First-principles data

When D022 Pt3V (under uniaxial strain of -2% in the [001] direction) is calculated with PBEsol, the DOS near EF (about ±0.2 eV) is 0.952 states/eV per atom, the average electron speed at the Fermi level is 2.939 10⁵ m/s, the degree of spin polarisation around EF is 20.63 %, the largest local magnetic moment (spin contribution) is 0.329 μB, the E_strain is 3.917 meV per atom and the axial stress under uniaxial loading (tensile positive) is -4.304 GPa. In experiments on unstrained Pt3V (phase not stated), the ordered moment is 1 μB (for V, 1.7 K, atomically ordered).
When C (carbon) in I4/mmm, no. 139 is calculated with optB88-vdW, the DOS near EF (about ±0.2 eV) is 0.404 states/eV per atom and the average electron speed at the Fermi level is 7.802 10⁵ m/s.
We ran r2SCAN+SOC on IrRuO3 in Pm-3m (remark: doubtful) and found that its DOS near EF (about ±0.2 eV) is 1.054 states/eV per atom, its largest local magnetic moment (spin contribution) is 2.059 μB and its maximum on-site orbital magnetic moment (absolute value) is 1.002 μB.
We ran r2SCAN-L on FeTi4 in I4/m, no. 87 and found that its DOS near EF (about ±0.2 eV) is 1.300 states/eV per atom.